Crystal & Symmetry & Case & Functional & Result \\
\hline
ZrPtNi₂Pd₂ & Imm2, orthorhombic & - & HISS & DOS within ~0.4 eV of EF 0.486 states/eV per atom; Hill-averaged shear modulus GH 80.43 GPa; VRH Young's modulus 213.8 GPa; highest Γ-point phonon frequency of the simulation cell 364.5 cm-1; Hill-averaged Poisson ratio 0.329; longitudinal sound speed in the polycrystalline material 5.141 km/s \\
TaNi₂Al₃ & P4/mmm, tetragonal & - & HSE06 & DOS within ~0.2 eV of EF 0.277 states/eV per atom \\
ScRhCuAl & F-43m & (110) surface, 8.7 Å film & PBEsol & WF 3.99 eV \\
Ga4Se3Te3 & Cm & (010) surface, 4.0 Å film & PBEsol & specific surface energy 0.28 J m⁻² \\